DFT results

Q: What does HSE06 give for Ti₃SiGe [Cmcm]?
A: The bulk modulus B is 137 GPa.

Q: What does rev-vdW-DF2 give for MgSc₂Te₄ [R3̄m]?
A: The bulk modulus B is 33 GPa.

Task: estimate the PBEsol result for MnPd₂Co [I4/mmm].
Answer: bulk modulus B 181 GPa

Task: estimate the MACE-MPA-0 (machine-learned potential) result for CoPtNi₃Al₃ [P4mm].
Answer: bulk modulus B 181 GPa

Q: What does PET-OMat-S (machine-learned potential) give for In8NAs4Sb3 [R3m]?
A: The bulk modulus B is 44 GPa.

Q: What does PBEsol give for HfMo₃N₂ [P4mm]?
A: The bulk modulus B is 295 GPa.

Q: What does PBEsol give for LiYbSe₂ [R3̄m]?
A: The bulk modulus B is 48 GPa.

Task: estimate the r²SCAN result for WCu₇ [Fm3̄m].
Answer: bulk modulus B 176 GPa

Q: What does HSE06 give for TiNbBi [P4/nmm]?
A: The bulk modulus B is 138 GPa.

Task: estimate the rVV10 result for BiI3-type ferric chloride (remark: not the ground state).
Answer: bulk modulus B 20 GPa

Q: What does r²SCAN give for ordered BeSiP₁.₅Sb₀.₅ [C2] (cell parameters taken from Be₂Si₂P₃As)?
A: The bulk modulus B is 113 GPa.

Task: estimate the PET-OMat-S (machine-learned potential) result for RuPt₄NiSi₄ [Amm2].
Answer: bulk modulus B 190 GPa